Calculated properties

HfNb₃S₆ in P6₃22
functional: DFT-r2SCAN
field gradient Vzz (Hf): -16.6 ×10²¹ V/m²
field gradient's asymmetry (Hf): 0.19
quadrupole coupling size (Hf): 1355 MHz
highest NQR line (Hf): 289 MHz
field gradient Vzz (S): 1.81 ×10²¹ V/m²
field gradient's asymmetry (S): 0.21

SrRh₂Ir in R3̄m
functional: DFT-r2SCAN
field gradient Vzz (Rh): -1.71 ×10²¹ V/m²
field gradient's asymmetry (Rh): 0.76

BaIr₂In₈ in C2/m
functional: DFT-r2SCAN
field gradient Vzz (Ir): -2.39 ×10²¹ V/m²
field gradient's asymmetry (Ir): 0.70

SrPt₄Si₄ in I422
functional: DFT-r2SCAN
field gradient Vzz (Pt): 29.3 ×10²¹ V/m²
field gradient's asymmetry (Pt): 0.32